Formula  Method  Energy from the start [eV]
Si: silicon with 1 H added and 2 Si removed, in charge state −1, structure 53e206  r²SCAN  -1.57
HfO2: monoclinic HfO2 with 1 Al added, and 1 Hf and 2 O removed, in charge state +1, structure abcc74  Ours   (PBEsol)  -0.28